r²SCAN+rVV10 predicts that Y3TiBi5 in P6_3/mcm, #193 has an imaginary part of the dielectric constant due to interband transitions at 0.5 eV of 31, an imaginary part of the dielectric constant due to interband transitions at 0.75 eV of 40, an imaginary part of the dielectric constant due to interband transitions at 1 eV of 32, an imaginary part of the dielectric constant due to interband transitions at 1.25 eV of 26, an imaginary part of the dielectric constant due to interband transitions at 1.5 eV of 28 and an imaginary part of the dielectric constant due to interband transitions at 2 eV of 23.
r²SCAN predicts that NbMoRhPt in Pmmm, #47 has an imaginary part of the dielectric constant due to interband transitions at 3 eV of 24 and an imaginary part of the dielectric constant due to interband transitions at 5 eV of 12.
r²SCAN predicts that ZrIr5 in Cmmm, #65 has an imaginary part of the dielectric constant due to interband transitions at 0.5 eV of 102, an imaginary part of the dielectric constant due to interband transitions at 0.75 eV of 75, an imaginary part of the dielectric constant due to interband transitions at 1 eV of 58, an imaginary part of the dielectric constant due to interband transitions at 1.25 eV of 48, an imaginary part of the dielectric constant due to interband transitions at 1.5 eV of 40 and an imaginary part of the dielectric constant due to interband transitions at 2 eV of 35.
r²SCAN predicts that V2P (divanadium phosphide) in P-62m, #189 has an imaginary part of the dielectric constant due to interband transitions at 0.5 eV of 91, an imaginary part of the dielectric constant due to interband transitions at 0.75 eV of 70, an imaginary part of the dielectric constant due to interband transitions at 1 eV of 48, an imaginary part of the dielectric constant due to interband transitions at 1.25 eV of 50, an imaginary part of the dielectric constant due to interband transitions at 1.5 eV of 52 and an imaginary part of the dielectric constant due to interband transitions at 2 eV of 25.
r²SCAN gives BaPd2Ge2 in P4/nmm, #129 an imaginary part of the dielectric constant due to interband transitions at 0.5 eV of 50, an imaginary part of the dielectric constant due to interband transitions at 0.75 eV of 53, an imaginary part of the dielectric constant due to interband transitions at 1 eV of 38, an imaginary part of the dielectric constant due to interband transitions at 1.25 eV of 20, an imaginary part of the dielectric constant due to interband transitions at 1.5 eV of 23 and an imaginary part of the dielectric constant due to interband transitions at 2 eV of 9.7.
r²SCAN gives ScMg2Zr in P4/mmm, #123 an imaginary part of the dielectric constant due to interband transitions at 3 eV of 8.0 and an imaginary part of the dielectric constant due to interband transitions at 5 eV of 4.7.
r²SCAN gives Mg3TiPt4 in P4/mmm, #123 an imaginary part of the dielectric constant due to interband transitions at 3 eV of 12 and an imaginary part of the dielectric constant due to interband transitions at 5 eV of 7.8.
r²SCAN gives YNiZn4 in Pmma, #51 an imaginary part of the dielectric constant due to interband transitions at 3 eV of 14 and an imaginary part of the dielectric constant due to interband transitions at 5 eV of 7.5.
r²SCAN gives Y3Cu9Zn2 in Immm, #71 an imaginary part of the dielectric constant due to interband transitions at 3 eV of 8.2 and an imaginary part of the dielectric constant due to interband transitions at 5 eV of 5.0.
r²SCAN gives HfZrPd in P4/mmm, #123 an imaginary part of the dielectric constant due to interband transitions at 0.5 eV of 35, an imaginary part of the dielectric constant due to interband transitions at 0.75 eV of 34, an imaginary part of the dielectric constant due to interband transitions at 1 eV of 38, an imaginary part of the dielectric constant due to interband transitions at 1.25 eV of 27, an imaginary part of the dielectric constant due to interband transitions at 1.5 eV of 27 and an imaginary part of the dielectric constant due to interband transitions at 2 eV of 31.
r²SCAN predicts that Au5Sn2Ge2 in C2/m has an imaginary part of the dielectric constant due to interband transitions at 3 eV of 13 and an imaginary part of the dielectric constant due to interband transitions at 5 eV of 4.8.
r²SCAN predicts that Sc2Rh6C in Fm-3m, #225 has an imaginary part of the dielectric constant due to interband transitions at 3 eV of 16 and an imaginary part of the dielectric constant due to interband transitions at 5 eV of 8.3.
r²SCAN+rVV10 gives Sr2ZnAs2 in P-6m2, #187 an imaginary part of the dielectric constant due to interband transitions at 3 eV of 8.2 and an imaginary part of the dielectric constant due to interband transitions at 5 eV of 5.6.
r²SCAN predicts that Y4CO3 in P2/c, #13 has an imaginary part of the dielectric constant due to interband transitions at 0.5 eV of 29, an imaginary part of the dielectric constant due to interband transitions at 0.75 eV of 11, an imaginary part of the dielectric constant due to interband transitions at 1 eV of 6.1, an imaginary part of the dielectric constant due to interband transitions at 1.25 eV of 3.3, an imaginary part of the dielectric constant due to interband transitions at 1.5 eV of 2.0 and an imaginary part of the dielectric constant due to interband transitions at 2 eV of 0.76.
r²SCAN predicts that SrCu2In3 in Cmcm, #63 has an imaginary part of the dielectric constant due to interband transitions at 3 eV of 14 and an imaginary part of the dielectric constant due to interband transitions at 5 eV of 5.3.
r²SCAN predicts that NaCl-type PaAs has an imaginary part of the dielectric constant due to interband transitions at 3 eV of 23 and an imaginary part of the dielectric constant due to interband transitions at 5 eV of 7.1.